First-principles data

| Formula | Space group | System | Theory | Remark | Result |
|---|---|---|---|---|---|
| SiO2 (silica) | - | O primary knock-on atom (PKA), low-quartz structure, supercell of 180 atoms at 0 K, struck atom bound to 2 Si and launched along [-0.37 -0.63 1 -0.83], 23° from the vector to one of them, Si at forward distance 1.5 Å and lateral offset 0.6 Å | r2SCAN molecular dynamics | this method missed its lab check in oxides; the damage lies in a narrow window, as a stronger kick left none; from the kinematics of one head-on collision with a free atom | minimum incident H ion energy to transfer the threshold displacement energy (any surviving defect) 153 eV; minimum incident He ion energy to transfer the threshold displacement energy (any surviving defect) 53.4 eV; minimum incident B ion energy to transfer the threshold displacement energy (any surviving defect) 35.5 eV; minimum incident F ion energy to transfer the threshold displacement energy (any surviving defect) 34.5 eV; minimum incident Ar ion energy to transfer the threshold displacement energy (any surviving defect) 41.9 eV; minimum incident As ion energy to transfer the threshold displacement energy (any surviving defect) 59.0 eV |
| In-Ga-O in the amorphous phase (In:Ga at. ratio 2:1) | - | O atom (neighbours Ga at 1.90 Å (which has 5 O), Ga at 1.91 Å (4 O), In at 2.25 Å (6 O), In at 2.43 Å (6 O); 3.97 Å from the defect) at an O vacancy (charge +2; the missing O was bonded to 1 In and 2 Ga; nearest metals Ga at 2.1 Å, In at 2.4 Å, Ga at 2.6 Å, In at 3.3 Å and In at 3.3 Å) | DFT-r2SCAN | not checked against measurements; a learned potential made the glass; without the cell's charged background, about 0.2 eV higher per unit of positive charge; with the core hole its sign may differ | O 1s XPS binding energy shift (initial-state approximation) referenced to the mean of all O sites in the defect-free film 0.40 eV; change in the atom's initial-state O 1s binding energy on introducing the defect 0.58 eV |
| Mo5Si3 (pentamolybdenum trisilicide) | I4/mcm | (100) facet, outer planes as cut: Mo2/Mo2Si2/Mo2/Si2 at depths of 0.0/0.7/1.5/2.4 Å, axes: 9.7 × 9.7 × 4.9 Å | r2SCAN+rVV10//rev-vdW-DF2 | not checked against measurements | surface energy per unit area (at mid-range chemical potentials) 3.33 J/m^2 |
| benzotriazole adsorbed on bare Rh(111) | - | undissociated, 1.01 molecules/nm² | r2SCAN+rVV10 | - | closest bonding distance of adsorbate N to surface Rh 2.05 Å; closest bonding distance of adsorbate C to surface Rh 2.15 Å; largest change in N-N bond length on adsorption 0.140 Å; largest change in C-C bond length on adsorption 0.088 Å; maximum change in C–N bond length upon adsorption 0.060 Å |
| bare W(110) | - | reaction SiMe2(C2H4CF3)(NMe2) → SiC6H13NF3* + CH3* (SiMe2(C2H4CF3)(NMe2) = (dimethylamino)dimethyl(3,3,3-trifluoropropyl)silane), 1.13 nm² cell, gas at 10 Pa | transition-state theory on r2SCAN+rVV10 | this method missed its lab check on sticking probabilities; with estimated vibrations | base-10 logarithm of the Arrhenius A factor for reaction from the adsorbed precursor state in s⁻¹ at 250 °C 12.3; lg(k/s⁻¹) for the reaction starting from the adsorbed state, 250 °C 5.2 |
| H in an interstitial site at the commensurate CoAl(110)/3C-SiC(111) interface with Si termination on the SiC side | - | lowest-energy site, one solute atom per 0.90 nm², 8:11 surface unit cell match, twist angle 12.4°, SiC strain 3.1% and -3.3% | DFT-r2SCAN | an idealized interface, with no sites tried inside the SiC; the host has moments that may be an artifact; may not be fully relaxed; the interface was relaxed in a higher electronic state | closest H-Co separation at the solute atom 1.60 Å; closest H-Al separation at the solute atom 2.03 Å; closest H-Si separation at the solute atom 2.07 Å; Bader charge of solute H -0.42 e; Voronoi cell volume of the H solute 8.0 Å^3 |
| freestanding (110)-oriented ZrO2 thin film 8 cation layers thick, cut from the ferroelectric orthorhombic Pca2_1 phase | - | polarization axis c, +3% applied biaxial strain, adsorbate-free | r2SCAN+rVV10 | not checked against measurements; the k-mesh can miss a band edge | ionization energy averaged over both surfaces 6.11 eV; mean electron affinity of the two faces 1.96 eV; calculated VBM–CBM gap (counting any surface states) 4.15 eV |
| gaseous Zr(OH) | - | - | PBE0-D3(BJ) | - | d(Zr-O), centre to ligand 1.857 Å; intrinsic atomic orbital (IAO) charge of the central Zr atom 0.27 e; atoms-in-molecules (AIM) charge of the central Zr atom 0.65 e |
| reaction SiBr* + H* → HBr* + Si* on Si/Ti-terminated C54-TiSi2(131) (axes a < b < c) | - | - | harmonic transition-state theory on r2SCAN+rVV10//rev-vdW-DF2 | the same calculation in rev-vdW-DF2 missed its lab check on barriers; a lower minimum lies just before the saddle; the saddle is mainly another motion than the bond's breaking | log10 of the forward reaction rate per site in s⁻¹ at unit coverages and 200 °C 6.7; log10 of the forward reaction rate per site in s⁻¹ at unit coverages and 300 °C 8.0; log10 of the forward reaction rate per site in s⁻¹ at unit coverages and 400 °C 9.0 |
| HfO2 in the tetragonal P42/nmc structure with Ca replacing 3.12% of the cations, charge-balanced by vacancies on 1.56% of the O sites | - | epitaxial constraint: polar phase (111), biaxial strain +3%, orientation of lowest energy for this phase, 1 SQS, Hf31CaO63 | DFT-PBEsol | not checked against measurements; the tetragonal cell is distorted, and is tetragonal only on average | tr(ε∞)/3 5.06 |
| inward transport of atomic boron at the Al3Ta (110) facet terminated by aluminum | - | from the most stable adsorbed state of B to its most stable absorbed state at depth ≤ 2.15 Å, at 1.4 atoms/nm² | BEEF-vdW on rescaled rev-vdW-DF2 geometries | not checked against measurements; a lower route may have been missed; the saddle leads to a state with a displaced host atom | overall activation energy (no ZPE) 0.46 eV |
| isolated Ge⁰–Rh⁰ atom pair | - | lowest electronic state found, relative to the separated-atom limit | scalar-relativistic Hartree-Fock | not checked against measurements | two-body interaction energy at 0.7 Å separation 656.3 eV; two-body interaction energy at 0.8 Å separation 400.7 eV; two-body interaction energy at 0.9 Å separation 252.3 eV; two-body interaction energy at 1 Å separation 160.6 eV; two-body interaction energy at 1.1 Å separation 102.8 eV; two-body interaction energy at 1.2 Å separation 64.39 eV |
| isolated Sr⁰–Nb⁰ atom pair | - | lowest electronic state found, unrestricted calculation | scalar-relativistic r2SCAN | - | twice the total spin projection (2S_z) at 1.3 Å 3; twice the total spin projection (2S_z) at 1.4 Å 3; twice the total spin projection (2S_z) at 1.5 Å 3; twice the total spin projection (2S_z) at 1.6 Å 3; twice the total spin projection (2S_z) at 1.8 Å 3; twice the total spin projection (2S_z) at 2 Å 5 |
| TiBr2(a) → TiBr(a) + Br(a) on TiN(100)-N/Ti | - | - | rev-vdW-DF2 | this method puts whole depositions too far uphill | reaction energy at infinite separation of the adsorbed species 1.37 eV |
| a shorted capacitor of tetragonal (P4mm) BaTiO3 (001) between VO2-ended SrVO3(001) electrodes | - | 17 cation planes thick, ending in BaO, cubic perovskite SrVO3 strained to fit the film, abrupt single-domain model, planes counted from the interface that the polarization points away from | r2SCAN+rVV10 | not checked against measurements | DOS at the Fermi level in cation layer 13 0.00025 per eV per cation; DOS at the Fermi level in cation layer 14 0.042 per eV per cation; DOS at the Fermi level in cation layer 15 0.0015 per eV per cation; DOS at the Fermi level in cation layer 16 0.22 per eV per cation; DOS at the Fermi level in cation layer 17 0.010 per eV per cation |
| AuCu3-type Pt3Y | - | r²SCAN geometry | HSE06 + Boltzmann transport with a constant mean free path | the same calculation in r2SCAN missed its lab check | low-field ordinary Hall constant at 295 K (positive if hole-like) 2.71 ×10⁻¹⁰ m³/C |
| the first transition state in the aqueous cleavage of the Si-O bond of Si(OH)2F-OSiH3 (a cluster model of SiO2) by acid hydrolysis with H3O⁺ | - | 1 further explicit water, etchant at 1 mol/L, associative path; at this point: Si-O forms and H transfer | B3LYP-D4/C-PCM | - | internuclear distance of the scissile Si–O bond to the leaving group 1.754 Å; imaginary-mode frequency νi (magnitude) 384 1/cm; incipient Si–O bond length 2.050 Å; angle θ between the incipient bond and the bond to the leaving group (LG) 176 ° |
| an isolated pair of neutral K and Ta atoms | - | lowest electronic state found, relative to the separate atoms | scalar-relativistic ωB97M-V | not checked against measurements; lacks spin-orbit coupling, which matters here | two-body interaction energy at 2.8 Å separation -0.329 eV |
| amorphous-phase In2O3 | - | In atom (bonded to 6 O; 2.67 Å from the defect) at interstitial H (charge -1; as a hydroxyl; nearest metals In at 2.6 Å, In at 2.7 Å, In at 3.0 Å, In at 3.1 Å and In at 3.2 Å) | DFT-r2SCAN | such values missed their lab check, which had only other elements; a learned potential made the glass; it may ionize in a larger cell; metals trap two of the electrons, and in HSE06 such forms are almost never as stable as charge +1; includes a lasting rearrangement of the glass | ¹¹⁵In quadrupolar coupling constant C_Q -151 MHz; quadrupolar asymmetry 0.89 |
| cation-codoped polar orthorhombic HfO2 containing In (3.12% of cation sites) and Nb (3.12% of cation sites) | - | zero pressure, single Hf30InNbO64 SQS realization, uniform (no nucleation or domain walls) switching through the tetragonal phase | DFT (LDA) | the same calculation in r2SCAN+rVV10 missed its lab check; real films switch at far lower fields | theoretical intrinsic coercivity from the steepest slope of the polarization-reversal path, forward 18.1 MV/cm; intrinsic coercive field from the maximum slope of the switching path, backward 18.2 MV/cm |
| amorphous InGaZnO4 quenched at 270 K/ps | - | Zn atom (bonded to 4 O; 3.82 Å from the defect) at interstitial H (charge +1; as a hydroxyl; nearest metals Ga at 2.3 Å, Zn at 2.5 Å, Zn at 2.6 Å, Ga at 2.6 Å and Zn at 2.8 Å) | LAK on r2SCAN geometries | such values missed their lab check; a learned potential made the glass; includes a lasting rearrangement of the glass; the sign means little, as η is near 1 | C_Q(⁶⁷Zn) -23.3 MHz |
| F at the Rh(111)/β-Si3N4(0001) coincidence interface | - | Γ = 1/1.56 atoms/nm², 25:3 interface supercell, twisted by 30°, Si3N4 lattice strained 2% and 2% | DFT-r2SCAN | not checked against measurements; an idealized interface, with no sites tried inside the Si3N4 | energy change on moving the solute from a substitutional site in bulk Rh to the most stable segregation site -3.27 eV |
| interstitial O at the asymmetric 35.4° grain boundary (1 -4 1)/(-11 -4 5) (Σ27) in fcc Cu | - | site ranked 48 of 91 from the most stable by a learned potential, 1.23 solute atoms per nm² | PBEsol + Landauer transport | the same calculation in r2SCAN missed its lab check on pure metals' clean boundaries | ΔγGB (specific resistance change from the clean GB) 0.153 fΩ m²; RA product 0.321 fΩ m²; mean electron reflection probability 26.6 %; ballistic Landauer conductance per unit area 0.8314 ×10¹⁵ S/m² |
| B4 AlN with 8.33% P occupancy of the anion site | - | fully relaxed Al48P4N44 supercell | DFT-PBEsol | - | ε⊥(0) relative to c at fixed strain 9.02; static dielectric constant along c at fixed strain 11.45 |